[LAK on r²SCAN geometries] amorphous In-Ga oxide (In:Ga = 1:5), O atom (bonded to 1 In and 2 Ga; 3.96 Å from the defect) at an O vacancy with one H 4.1 Å away (charge +1; as H on metal; the missing O was bonded to 3 Ga; the metals nearest to the vacant site are Ga at 2.2 Å, Ga at 2.6 Å, Ga at 2.9 Å, Ga at 3.1 Å and Ga at 3.1 Å) (remark: such values missed their lab check; a learned potential made the glass): ¹⁷O quadrupolar coupling constant C_Q = 5.15 MHz
[DFT-r2SCAN] a-InGaZnO (In:Ga:Zn = 3:2:1), O atom (bonded to 2 In and 2 Ga; 2.54 Å from the defect) at an O vacancy (charge 0; the missing O was bonded to 3 In and 1 Ga; nearest metals In at 1.9 Å, In at 2.1 Å, In at 2.4 Å, Ga at 2.4 Å and Ga at 3.7 Å) (remark: such values missed their lab check; a learned potential made the glass; it may ionize in a larger cell): ¹⁷O quadrupolar coupling constant C_Q = -3.38 MHz, asymmetry parameter of the nuclear quadrupole interaction = 0.85
[LAK on r²SCAN geometries] amorphous Ga-Zn-O with Ga:Zn = 1:1, O atom (bonded to 1 Ga and 3 Zn; to 1 Ga and 2 Zn without the defect; 2.97 Å from the defect) at interstitial H (charge -1; as H on metal; nearest metals Zn at 1.6 Å, Zn at 1.8 Å, Ga at 3.1 Å, Ga at 3.2 Å and Zn at 3.3 Å) (remark: such values missed their lab check; a learned potential made the glass; usually not the lowest form at this charge): ¹⁷O quadrupolar coupling constant C_Q = 3.16 MHz
[r²SCAN with semicore states] amorphous In-Zn-O with In:Zn = 2:1, O atom (bonded to 4 In at 2.10 to 2.28 Å), defect-free, quenched sample 6 (remark: such values missed their lab check; a learned potential made the glass): ¹⁷O quadrupolar coupling constant C_Q = -1.11 MHz
[LAK on r²SCAN geometries] low-density non-crystalline InGaZnO4 (mass density 4.75 g/cm³), O atom (bonded to 1 Ga and 3 Zn; to 1 Ga and 2 Zn without the defect; 2.44 Å from the defect) at an O vacancy with one H 4.1 Å away (charge +1; as H on metal; the missing O was bonded to 2 Ga and 1 Zn; the metals nearest to the vacant site are Zn at 2.0 Å, Ga at 2.5 Å, Ga at 3.3 Å, In at 3.6 Å and In at 3.7 Å) (remark: such values missed their lab check; a learned potential made the glass; includes a lasting rearrangement of the glass): ¹⁷O quadrupolar coupling constant C_Q = 2.99 MHz
[LAK on r²SCAN geometries] a-InGaZnO (In:Ga:Zn = 1:4:1), O atom (neighbours Ga at 1.88 Å (which has 4 O), Zn at 1.95 Å (3 O), In at 2.16 Å (5 O); 2.08 Å from the defect) at an O vacancy holding one H (charge -1; as H on metal; the missing O was bonded to 1 In, 1 Ga and 1 Zn; nearest metals Ga at 1.7 Å, In at 2.0 Å, Zn at 2.2 Å, Ga at 3.2 Å and Ga at 3.7 Å) (remark: such values missed their lab check; a learned potential made the glass; metals trap two of the electrons, and in HSE06 such forms are almost never as stable as charge +1): ¹⁷O quadrupolar coupling constant C_Q = 4.49 MHz, asymmetry parameter of the nuclear quadrupole interaction = 0.31
[DFT-r2SCAN] amorphous In-Ga-O with In:Ga = 2:1, O atom (bonded to 2 In and 1 Ga; 3.55 Å from the defect) at an O vacancy holding one H (charge +1; as H on metal; the missing O was bonded to 2 In and 1 Ga; nearest metals Ga at 2.0 Å, In at 2.1 Å, In at 2.2 Å, In at 3.4 Å and In at 3.6 Å) (remark: such values missed their lab check; a learned potential made the glass; includes a lasting rearrangement of the glass): ¹⁷O quadrupolar coupling constant C_Q = 4.70 MHz, asymmetry parameter of the nuclear quadrupole interaction = 0.60
[DFT-r2SCAN] amorphous Ga-Zn-O with Ga:Zn = 2:1, O atom (bonded to 2 Ga and 1 Zn; 2.54 Å from the defect) at interstitial H (charge -1; as H on metal; nearest metals Ga at 1.5 Å, Zn at 2.4 Å, Ga at 2.5 Å, Ga at 2.9 Å and Ga at 3.3 Å) (remark: such values missed their lab check; a learned potential made the glass; usually not the lowest form at this charge): ¹⁷O quadrupolar coupling constant C_Q = 3.45 MHz, asymmetry parameter of the nuclear quadrupole interaction = 0.58
[LAK on r²SCAN geometries] amorphous In-Ga-O with In:Ga = 1:2, O atom (bonded to 3 Ga; 2.09 Å from the defect) at interstitial H (charge -1; as a hydroxyl; nearest metals Ga at 2.4 Å, In at 2.8 Å, Ga at 2.9 Å, Ga at 3.1 Å and Ga at 3.4 Å) (remark: such values missed their lab check; a learned potential made the glass; metals trap two of the electrons, and in HSE06 such forms are almost never as stable as charge +1): ¹⁷O quadrupolar coupling constant C_Q = 4.06 MHz